DFT results

formula  space group  functional  remark  result
C3H5ClN2S  P2_1/c, no. 14  MACE-MPA-0+D3(BJ) (machine-learned potential)  doubtful: it relaxed to a cell whose proportions differ from the given one's by over 8%  Hill-averaged shear modulus G_H 5.45 GPa; E_VRH 14.55 GPa; Hill-averaged Poisson ratio 0.336
Al5AuMoNb  Pmm2, no. 25  PET-OMAD-S (machine-learned potential)  -  Hill-averaged shear modulus G_H 78.28 GPa; E_VRH 197.3 GPa; Hill-averaged Poisson ratio 0.261; longitudinal sound velocity v_l (polycrystalline) 5.873 km s⁻¹; transverse acoustic velocity v_T in polycrystalline form 3.342 km s⁻¹; Debye temperature from elastic constants 444.3 K
MgPo4Zn3  P-43m, no. 215  GGA-PBEsol  -  Hill-averaged shear modulus G_H 14.74 GPa; E_VRH 39.29 GPa; elastic modulus C11 51.93 GPa; elastic modulus C12 32.60 GPa; elastic modulus C44 19.57 GPa; Hill-averaged Poisson ratio 0.332
Cd2SeTe  P-4m2, no. 115  LDA  -  Hill-averaged shear modulus G_H 15.53 GPa; E_VRH 42.24 GPa; total-energy difference E − E_Pmn21 4.58 meV/atom; Hill-averaged Poisson ratio 0.360; longitudinal sound velocity v_l (polycrystalline) 3.474 km s⁻¹